Simulation summary

Compound, Space group, System, Method, Lowest optical phonon at the zone centre (negative if imaginary) [cm⁻¹], Mean electronic relative permittivity
ordered Sc0.5In0.5N, "P3m1, No. 156", "under biaxial strain of -3% in the (0001) plane, other dimensions fixed", DFT (r2SCAN), 114.8, 6.091